1. Sr2BiAlS5 (Cmc21), at 300 K: r2SCAN lattice thermal conductivity 1.5 W/(m K), isotopically pure lattice thermal conductivity 1.5 W/(m K), lattice thermal conductivity in 100 nm grains 1.2 W/(m K), lattice thermal diffusivity 0.94 mm²/s, isochoric heat capacity 1.55 MJ/(m³ K), heat capacity weighted anharmonic linewidth percent of frequency 2.9
2. SrGaAlSe4 (P4/nbm), at 600 K: r2SCAN+rVV10 lattice thermal conductivity 1.4 W/(m K), isotopically pure lattice thermal conductivity 1.4 W/(m K), lattice thermal conductivity in 100 nm grains 1.2 W/(m K), lattice thermal diffusivity 0.92 mm²/s, isochoric heat capacity 1.54 MJ/(m³ K), heat capacity weighted anharmonic linewidth percent of frequency 2.9
3. MnAlSi (I4mm), at 300 K: r2SCAN lattice thermal conductivity (a) 37 W/(m K), lattice thermal conductivity (b) 37 W/(m K), lattice thermal conductivity (c) 32 W/(m K)
4. CAS2 (CaAl2Si2O8) (P-3c1), at 600 K: r2SCAN lattice thermal conductivity 4.8 W/(m K), isotopically pure lattice thermal conductivity 4.8 W/(m K), lattice thermal conductivity in 100 nm grains 4.1 W/(m K), lattice thermal diffusivity 1.7 mm²/s, isochoric heat capacity 2.79 MJ/(m³ K), heat capacity weighted anharmonic linewidth percent of frequency 2.3
5. Ag2P2O7 (C2/c), at 600 K: r2SCAN lattice thermal conductivity 1.4 W/(m K), isotopically pure lattice thermal conductivity 1.4 W/(m K), lattice thermal conductivity in 100 nm grains 1.3 W/(m K), lattice thermal diffusivity 0.53 mm²/s, isochoric heat capacity 2.69 MJ/(m³ K), heat capacity weighted anharmonic linewidth percent of frequency 6.7
6. OsSbSe (P2_1/c), at 300 K: r2SCAN lattice thermal conductivity 21 W/(m K), isotopically pure lattice thermal conductivity 22 W/(m K), lattice thermal conductivity in 100 nm grains 10 W/(m K), lattice thermal diffusivity 11 mm²/s, isochoric heat capacity 1.93 MJ/(m³ K), heat capacity weighted anharmonic linewidth percent of frequency 0.24
7. Co2Ge (Pnma), at 600 K: r2SCAN (remark: metallic, and in good metals electrons carry most of the heat; the lattice part leaves out scattering by electrons, so may be too high) lattice thermal conductivity (a) 1.7 W/(m K), lattice thermal conductivity (b) 2.9 W/(m K), lattice thermal conductivity (c) 2.3 W/(m K)
8. Nb3S4 (P63/m), at 600 K: r2SCAN (remark: metallic, and in good metals electrons carry most of the heat; by r2SCAN, their part is 1.9 W/(m K) at 300 K; the lattice part leaves out scattering by electrons, so may be too high) lattice thermal conductivity 3.9 W/(m K), isotopically pure lattice thermal conductivity 3.9 W/(m K), lattice thermal conductivity in 100 nm grains 3.1 W/(m K), lattice thermal diffusivity 1.9 mm²/s, isochoric heat capacity 2.05 MJ/(m³ K), heat capacity weighted anharmonic linewidth percent of frequency 1.6
9. Rb2Al2Sb3 (C2/m), at 300 K: r2SCAN+rVV10 (remark: metallic, and in good metals electrons carry most of the heat; the lattice part leaves out scattering by electrons, so may be too high) lattice thermal conductivity 0.67 W/(m K), isotopically pure lattice thermal conductivity 0.67 W/(m K), lattice thermal conductivity in 100 nm grains 0.57 W/(m K), lattice thermal diffusivity 0.57 mm²/s, isochoric heat capacity 1.17 MJ/(m³ K), heat capacity weighted anharmonic linewidth percent of frequency 4.0
10. Sr6YFe(BO3)6 (R-3), at 300 K: r2SCAN+U lattice thermal conductivity 1.9 W/(m K), isotopically pure lattice thermal conductivity 1.9 W/(m K), lattice thermal conductivity in 100 nm grains 1.6 W/(m K), lattice thermal diffusivity 0.84 mm²/s, isochoric heat capacity 2.29 MJ/(m³ K), heat capacity weighted anharmonic linewidth percent of frequency 2.8
11. BaSn2O3 (Cmcm), at 300 K: r2SCAN lattice thermal conductivity 1.4 W/(m K), isotopically pure lattice thermal conductivity 1.4 W/(m K), lattice thermal conductivity in 100 nm grains 1.2 W/(m K), lattice thermal diffusivity 0.80 mm²/s, isochoric heat capacity 1.72 MJ/(m³ K), heat capacity weighted anharmonic linewidth percent of frequency 6.0
12. CuPt3O8 (R-3m), at 600 K: r2SCAN+rVV10 (remark: metallic, and in good metals electrons carry most of the heat; the lattice part leaves out scattering by electrons, so may be too high) lattice thermal conductivity (a) 26 W/(m K), lattice thermal conductivity (b) 26 W/(m K), lattice thermal conductivity (c) 2.2 W/(m K)